When Ag5Al (P4/mmm) is calculated with SG4, the average DOS within approximately ±0.4 eV of the Fermi level is 0.277 states/eV per atom.
We ran HSE12s on paramontroseite VO2 and found that its average DOS within approximately ±0.4 eV of the Fermi level is 0.000 states/eV per atom and its maximum local spin moment is 0.885 μ_B.
When Ni at the Pt position (Ni_Pt) in hexagonal LaPtPdIn (P-6m2, No. 187) (1 in 8) is calculated with DFT-PBEsol, the average DOS within approximately ±0.4 eV of the Fermi level is 0.495 states/eV per atom.
We ran vdW-DF2 on a neutral La-site vacancy (V_La) in tetragonal LaNiSiN (P4/nmm, No. 129) (32-atom cell) and found that its average DOS within approximately ±0.4 eV of the Fermi level is 0.455 states/eV per atom.
When orthorhombic Sr5MgZn2 (Fmmm, No. 69) is calculated with DFT-r2SCAN, the average DOS within approximately ±0.4 eV of the Fermi level is 1.064 states/eV per atom.
We ran optB88-vdW on orthorhombic Hf5ZrC3N3 (Amm2, No. 38) and found that its average DOS within approximately ±0.4 eV of the Fermi level is 0.221 states/eV per atom.
When monoclinic VW3Rh8 (C2/m, No. 12) is calculated with DFT-PBEsol (remark: doubtful: it relaxed to a cell whose proportions differ from the given one's by over 8%), the average DOS within approximately ±0.4 eV of the Fermi level is 0.870 states/eV per atom, the Hill shear modulus is 135.1 GPa, the modulus of elasticity (Hill average) is 349.9 GPa, the highest Γ-point phonon frequency of the simulation cell is 261.7 1/cm, the mixing energy relative to WRh2 and VRh2 in the I4/mmm structure is 3.477 meV atom⁻¹ and the VRH Poisson's ratio is 0.295.
When In at the Sn position (In_Sn) in orthorhombic Ti5Ga2Sn (Fmmm, No. 69) (1 in 4) is calculated with DFT (LDA), the average DOS within approximately ±0.4 eV of the Fermi level is 1.297 states/eV per atom.